Within r2SCAN meta-GGA, ordered Ba₀.₅Ca₀.₅ (No. 221) is found to have a cell volume per atom of 54.7 Å3/atom. Within r2SCAN meta-GGA, Ba2 Bi1 Tl1 (No. 38) is found to have a cell volume per atom of 41.7 Å3/atom. Fr1 La1 O2 (No. 129) was studied in HSE06 hybrid DFT, where its cell volume per atom equals 25.2 Å3/atom. Within GGA-PBEsol, Ga1 In1 Pd1 Te3 (No. 156) is found to have a cell volume per atom of 24.7 Å3/atom. Ca1 Cu1 Mg1 (No. 62) was studied in r2SCAN+rVV10, where its cell volume per atom equals 22.4 Å3/atom. Within r2SCAN+rVV10, Cs1 Sb1 Te2 (No. 160) is found to have a cell volume per atom of 38.9 Å3/atom. Within r2SCAN meta-GGA, Ba3Lu4(PO4)6 (P21) is found to have a cell volume per atom of 14.6 Å3/atom. TlPSe2S (Immm) was studied in r2SCAN meta-GGA, where its cell volume per atom equals 27.8 Å3/atom. Ba1 Si4 Y1 (No. 191) was studied in GGA-PBE, where its cell volume per atom equals 22.1 Å3/atom. LuCCl (C2/m) was studied in r2SCAN+rVV10, where its cell volume per atom equals 18.4 Å3/atom. Within r2SCAN+rVV10, I3 O1 W1 (No. 71) is found to have a cell volume per atom of 30.1 Å3/atom. Within HSE06 hybrid DFT, Ga1 Li1 O4 Zn2 (No. 121) is found to have a cell volume per atom of 11.4 Å3/atom.